Calculated properties

compound, symmetry, case, theory, remark, result
trigonal RbCrVCl₆, P-31c, ε_biax = +1.5% in the (0001) plane, PBEsol, -, magnetic moment per atom 0.7 μB per atom
monoclinic Lu₂NbVO₈, C2, under an applied pressure of 1.5 GPa, PBEsol, -, volume per atom 11 A^3/atom
tetragonal CoRu₂Ni₃Si₆, P4mm, -, PBEsol, -, electronic DOS in a window of about ±0.4 eV centered on the Fermi energy 0.463 states/eV per atom
tetragonal LaMnPdSb₂, P4/nmm, -, HSE06, doubtful: it includes the strain energy of another functional's geometry, E_form -0.8 eV/atom
orthorhombic MnFeGe, Pmmn, under an applied pressure of 2 GPa, PBEsol, -, volume per atom 12 A^3/atom
BaAl4S7, C2/c, -, HLE17, -, calculated smallest direct gap 3.533 eV
orthorhombic TlVF₈, Amm2, -, PET-MAD-S 1.6 (machine-learned potential), -, K0 49 GPa
cubic TiF₃, -, -, PBEsol+SOC, -, magnetic moment per atom 0.2 μB per atom